Calculated properties

DFT-PBE run on CeYCSe [R3m] finished: shear modulus of elasticity = 58 GPa, modulus of elasticity = 143 GPa
DFT-r2SCAN run on NiCuSi [P-62m] finished: shear modulus of elasticity = 56.3 GPa, modulus of elasticity = 153 GPa
DFT-r2SCAN run on CsPtAg [P63/mmc] finished: shear modulus of elasticity = 13 GPa, modulus of elasticity = 34 GPa
DFT-r2SCAN run on BaEuSi2O6 [P21] finished: shear modulus of elasticity = 31 GPa, modulus of elasticity = 80 GPa
DFT-r2SCAN run on TaVW2B6 [Amm2] finished: shear modulus of elasticity = 223 GPa, modulus of elasticity = 546 GPa
DFT-PBE run on DyPt2In [P63/mmc] finished: shear modulus of elasticity = 36.9 GPa, modulus of elasticity = 101 GPa
DFT-r2SCAN run on TiB [Pnma] finished: shear modulus of elasticity = 202 GPa, modulus of elasticity = 462 GPa; vs lab value: Young's modulus 467 GPa (whisker)
r2SCAN+rVV10 run on RbCrTi3O8 [Cm] finished: shear modulus of elasticity = 55 GPa, modulus of elasticity = 146 GPa
DFT-PBE run on Y3Si5 [P-62m] finished: shear modulus of elasticity = 65 GPa, modulus of elasticity = 153 GPa
DFT-PBE run on PrOs4B4 [P42/nmc] finished: shear modulus of elasticity = 103 GPa, modulus of elasticity = 273 GPa
DFT-r2SCAN run on ZrCo3B2 [P6/mmm] finished: shear modulus of elasticity = 153.5 GPa, modulus of elasticity = 386 GPa
DFT-r2SCAN run on Th7Rh3 [P63mc] finished: shear modulus of elasticity = 26 GPa, modulus of elasticity = 69 GPa